First-principles data

When Al incorporated on the Ga sublattice in cubic Ba2GaSn6 [Fm-3m, cubic] (site fraction 1/4) is calculated with optB88-vdW (remark: doubtful: it includes the strain energy of another functional's geometry), the substitution energy is 0.31 eV.

We ran r2SCAN meta-GGA on Ba incorporated on the Cs sublattice in elpasolite Cs2NaCeCl6 (site fraction 1/8) and found that its substitution energy is 0.32 eV.

When Li substituting for W (12-fold site) in W [Pm-3n] (1 in 32) is calculated with HSE06 hybrid DFT (remark: doubtful), the substitution energy is 2.34 eV.

When In substituting for Al (next to 4 Sb) in GaAl2PSb2 [P3m1] (1 in 18) is calculated with HSE06 hybrid DFT (remark: doubtful: it includes the strain energy of another functional's geometry), the substitution energy is 0.43 eV.

We ran r2SCAN+SOC on Pb incorporated on the Ti sublattice in rhombohedral Ti3AlC [R-3m, rhombohedral] (site fraction 1/21) (remark: doubtful: it includes the strain energy of another functional's geometry) and found that its substitution energy is 5.06 eV.

When Mn substituting for Mo (8-fold site) in V4Mo3Co [P4/mmm] (1 in 12) is calculated with r2SCAN meta-GGA (remark: doubtful: it includes the strain energy of another functional's geometry), the substitution energy is 0.26 eV.

We ran r2SCAN meta-GGA on Al incorporated on the Pt sublattice in L1₂-ordered Pt3Ag (site fraction 1/24) and found that its substitution energy is -2.04 eV.

When W incorporated on the Mo sublattice (next to 2 Mo, 6 Si and 4 Ta) in orthorhombic TiMo2TaSi4 [Pmm2, orthorhombic] (site fraction 1/8) is calculated with optB88-vdW (remark: doubtful: it includes the strain energy of another functional's geometry), the substitution energy is 0.37 eV.

We ran SevenNet-0 (machine-learned potential) on Ga substituting for Al in SrNiAl2 [R-3m] (1 in 16) and found that its substitution energy is -0.11 eV.

We ran r2SCAN meta-GGA on Cl substituting for Se in Hg4SeTe3 [Pmn21] (1 in 4) (remark: doubtful) and found that its substitution energy is -0.19 eV.

When Au incorporated on the Zn sublattice in orthorhombic ordered Hg0.75Zn0.25S0.5Se0.5 [Cmm2, orthorhombic] (site fraction 1/4) is calculated with r2SCAN meta-GGA, the substitution energy is 2.39 eV.

We ran r2SCAN+rVV10 on Zr substituting for Ti in Ti2TaSn [P42/mmc] (1 in 16) (remark: doubtful: it includes the strain energy of another functional's geometry) and found that its substitution energy is 0.05 eV.

We ran r2SCAN meta-GGA on Lu incorporated on the Y sublattice in trigonal Y3Rh2NiIn3 [P31m, trigonal] (site fraction 1/9) and found that its substitution energy is 0.08 eV.

We ran HSE06+D3(BJ) on Bi incorporated on the S sublattice (site 3 of 4) in monoclinic ordered PtSSe0.75Te0.25 [Pm, monoclinic] (site fraction 1/8) and found that its substitution energy is 0.68 eV.

We ran r2SCAN meta-GGA on Zn incorporated on the In sublattice in tetragonal Mg2NbIn [P4/mmm, tetragonal] (site fraction 1/8) and found that its substitution energy is 0.38 eV.

We ran DFT (PBEsol) on P incorporated on the N sublattice in cubic NaBa4B3N6 [Im-3m, cubic] (site fraction 1/12) and found that its substitution energy is 1.65 eV.

When Y incorporated on the Mo sublattice in alpha-MoTe2 (site fraction 1/8) is calculated with MS1 (remark: doubtful: it includes the strain energy of another functional's geometry), the substitution energy is -0.05 eV.

We ran r2SCAN+rVV10 on Cu incorporated on the W sublattice in scheelite-type BaWO4 (site fraction 1/4) (remark: doubtful: it includes the strain energy of another functional's geometry) and found that its substitution energy is 13.03 eV.

We ran r2SCAN meta-GGA on Hf substituting for Ca in CaSi2 [I41/amd] (1 in 10) and found that its substitution energy is 1.15 eV.

We ran PET-OMat-S+D3(BJ) (machine-learned potential) on I incorporated on the Cl sublattice (site 2 of 3) in triclinic TiN3Cl3 [P-1, triclinic] (site fraction 1/12) and found that its substitution energy is 1.14 eV.

When Ag incorporated on the Li sublattice (next to 6 Cl) in cubic ordered LiCl0.75Br0.25 [Pm-3m, cubic] (site fraction 1/16) is calculated with HSE06 hybrid DFT, the substitution energy is 2.76 eV.

When Al substituting for Sn (site 2 of 3) in Sn3Ge2 [F222] (1 in 18) is calculated with DFT-LDA (remark: doubtful: it includes the strain energy of another functional's geometry), the substitution energy is 0.11 eV.

When Hf incorporated on the Ta sublattice (11-fold site) in orthorhombic TaRuB [Pmma, orthorhombic] (site fraction 1/12) is calculated with PET-OMat-S (machine-learned potential), the substitution energy is -0.66 eV.

We ran MS-PBEl on As incorporated on the N sublattice in tetragonal Sr2RhPtN [P4/mmm, tetragonal] (site fraction 1/6) (remark: doubtful: it includes the strain energy of another functional's geometry) and found that its substitution energy is 1.75 eV.

We ran DFT (PBEsol) on Pt substituting for Ir (next to 3 Co and 9 Ir) in Ir3Co [C2/m] (1 in 27) and found that its substitution energy is 0.04 eV.

When Bi incorporated on the Sb sublattice (3-fold site) in trigonal YSb4Te7 [P-3m1, trigonal] (site fraction 1/12) is calculated with r2SCAN+D3(BJ), the substitution energy is -0.32 eV.

When Ga incorporated on the Si sublattice (8-fold site) in hexagonal LaRh6Si4 [P-6m2, hexagonal] (site fraction 1/12) is calculated with r2SCAN meta-GGA, the substitution energy is 0.66 eV.

When Sb incorporated on the vanadium sublattice in C15 TaV2 (site fraction 1/16) is calculated with DFT (PBEsol), the substitution energy is -0.55 eV.

When O incorporated on the C sublattice (site 2 of 3) in rhombohedral Ti4W4C5 [R3m, rhombohedral] (site fraction 1/10) is calculated with DFT (PBEsol), the substitution energy is -2.01 eV.

We ran DFT (PBEsol) on P substituting for N (site 1 of 3) in Ta2Nb4CN5 [P-6m2] (1 in 20) and found that its substitution energy is 2.96 eV.

When P incorporated on the O sublattice (site 1 of 3) in γ-Ti3O5 (site fraction 1/20) is calculated with DFT-LDA (remark: doubtful: it includes the strain energy of another functional's geometry), the substitution energy is 6.39 eV.

When W incorporated on the Zr sublattice in tetragonal ordered Hf1.5Zr0.5Rh [P4mm, tetragonal] (site fraction 1/4) is calculated with HSE06 hybrid DFT, the substitution energy is 1.29 eV.